DFT results

Task: estimate the r²SCAN with HSE06 band edges result for crystalline Rh on amorphous HfSiO4 (remark: a learned potential made the glass; doubtful).
Answer: Schottky barrier height for holes 3.752 eV

Q: What does dielectric-dependent PBE0 give for amorphous Mg0.5Sr0.5O0.61N0.26 on GaN (remark: a learned potential made the glass)?
A: The computed band gap of the dielectric is 2.494 eV.

Task: estimate the r²SCAN+rVV10 result for Ag(111) on LaOCl(001) (matlockite structure).
Answer: metal–substrate distance 2.96 Å

Task: estimate the r²SCAN+rVV10 result for the 2D heterostructure PbI₂/arsenene.
Answer: areal binding energy 9.49 meV/Å^2, d_int 3.762 Å and interfacial dipole -0.059 eV

Q: What does r²SCAN with HSE06 band edges give for the interface between ErSi and Si (001), with Pd segregated at the interface (remark: this method failed its lab check; 4f levels left out)?
A: The Schottky barrier height for electrons is 0.50 eV and the Schottky barrier height for holes is 0.62 eV.

Q: What does r²SCAN+rVV10 with HSE06 band edges give for a rhombohedral ZnTiO₃ (0001)/trigonal ZrS₂ (0001) junction?
A: The valence band lineup (ZnTiO₃ measured from ZrS₂) is 0.41 eV and the conduction band lineup (ZnTiO₃ measured from ZrS₂) is 3.50 eV.

Q: What does r²SCAN+rVV10 give for Sb(0001) on B-ended MoB2(0001) (rhombohedral MoB2 structure)?
A: The work of separation is 0.90 J/m², the wetting angle θ is 0 deg and the metal–substrate distance is 2.45 Å.

Q: What does r²SCAN+rVV10 with HSE06 band edges give for a cubic MnO (100)/cubic RbF (100) junction?
A: The valence band lineup (MnO measured from RbF) is 3.47 eV and the conduction band lineup (MnO measured from RbF) is -1.26 eV.

Task: estimate the r²SCAN+rVV10 result for the Li₂SiO₃ (100) (lithium metasilicate type)/Zr (0001) interface.
Answer: metal–substrate distance 2.19 Å

Q: What does r²SCAN+rVV10 give for orthorhombic BiInO₃ (100) with a tetragonal CdGeAs₂ (110) overlayer?
A: The work of separation is 1.13 J/m², the shortest distance across the interface is 1.79 Å and the interfacial dipole is 0.04 eV.

Task: estimate the r²SCAN+rVV10 result for P4/mmm CoPt(001) on P63mc ZnO(11-20).
Answer: shortest distance across the interface 2.03 Å and interfacial dipole -0.45 eV

Task: estimate the r²SCAN+rVV10 result for the Ti-terminated Ti₂AlN (0001) (211 MAX type)/Nb (110) interface (remark: this method failed its lab check).
Answer: work of separation 4.77 J/m², effective work of adhesion min(W_sep, 2γ_metal) 4.77 J/m² and wetting angle θ 22 deg